{"compound": "trigonal P2Se", "space_group": "No. 164", "method": "OFR2", "density of states within about 0.2 eV of the Fermi level [states/eV per atom]": 0.079}
{"compound": "tetragonal CuAl6", "space_group": "No. 139", "system": "-2.25% biaxial strain in the (001) plane, other dimensions held", "method": "DFT-r2SCAN", "density of states within about 0.2 eV of the Fermi level [states/eV per atom]": 0.336, "energy relative to the unstrained cell [meV/atom]": 11.55, "mean in-plane stress, positive in tension [GPa]": -5.710}